HSE06 run on Mg2AsN3 [Cmc21, No. 36] finished: formation enthalpy = -0.5 eV per atom
HSE06 run on Zn2TaN3 [Cmc21, No. 36], no spin finished: formation enthalpy = -0.6 eV per atom
r²SCANh run on Sn15GeO32 [Fmmm, No. 69] finished: formation enthalpy = -1.9 eV per atom
r²SCAN+rVV10 run on Ga2AlAs3 [I-4m2] finished: formation enthalpy = -0.5 eV per atom
r2SCAN run on Chevrel phase CdMo6Se8 finished: formation enthalpy = -0.6 eV per atom
r2SCAN run on Li3Mg4In [R-3m, No. 166] finished: formation enthalpy = -0.1 eV per atom
r²SCAN+rVV10 run on Zn5SeS4 [I-4] finished: formation enthalpy = -0.9 eV per atom
r2SCAN run on La12Y11InO24(O2)12 [Cm] finished: formation enthalpy = -3.1 eV per atom
r2SCAN run on CsGa7 [R-3m, No. 166] finished: formation enthalpy = -0.2 eV per atom
r2SCAN run on PrPt5 [P6/mmm, No. 191] finished: formation enthalpy = -0.8 eV per atom
r2SCAN run on TiRh [P4/mmm, No. 123] finished: formation enthalpy = -0.8 eV per atom; vs experiment: TiRh (phase not stated): formation enthalpy = -143 kJ/mol, or -0.741 eV/atom (calorimetry at 1400 K, high-temperature mixing calorimetry)
HSE06 run on Bi2TeO6 [C2/c] finished: formation enthalpy = -1.0 eV per atom
r2SCAN run on HfZr3N2 [Amm2] finished: formation enthalpy = -1.4 eV per atom
r2SCAN run on CoRh2Se4 [C2/m, No. 12] finished: formation enthalpy = -0.4 eV per atom
r²SCAN+rVV10 run on Sc3Te2S [C2/m, No. 12] finished: formation enthalpy = -1.6 eV per atom
r2SCAN run on KSrFe4As4 [P4/mmm] finished: formation enthalpy = -0.5 eV per atom
HSE06 run on Cu2ZnSiTe2Se2 [C2, No. 5] finished: formation enthalpy = -0.4 eV per atom
r²SCAN+rVV10 run on Y2SiTe [I41/amd] finished: formation enthalpy = -1.3 eV per atom
r2SCAN run on Ba8Sr23VO32 [P4/mmm, No. 123] finished: formation enthalpy = -2.8 eV per atom
PBEsol run on Y4ZnN3 [P63/mmc, No. 194] finished: formation enthalpy = -1.4 eV per atom
HSE06 run on BaY2S4 [Pnma, No. 62] finished: formation enthalpy = -2.4 eV per atom
HSEsol run on ScZn8Si7Sb16 [I-4, No. 82] finished: formation enthalpy = 0.0 eV per atom
r2SCAN run on HfTi2P [Cmcm, No. 63] finished: formation enthalpy = -0.9 eV per atom
PBEsol run on Li3Cu6Al [P21/m, No. 11] finished: formation enthalpy = -0.1 eV per atom